DFT-PBEsol run on GeO4Si (space group I-4, no. 82), -2% biaxial strain in the (001) plane finished: a = 4.874 Å, lattice constant c = 7.563 Å, mass per unit volume = 3.045 g/cm³, min. Si–1NN distance = 1.641 Å, longest Si–X distance (X = first-shell neighbor) = 1.641 Å, out-of-plane strain ε⊥ for the (001) orientation = 1.417 %
DFT (r2SCAN) run on intermetallic NbMo (space group P2/m, no. 10) finished: a = 2.819 Å, b lattice parameter = 4.533 Å, lattice constant c = 7.849 Å, mass per unit volume = 9.383 g/cm³, average distance from each atom to its closest neighbor = 2.714 Å, conventional unit-cell parameter β = 90.28 deg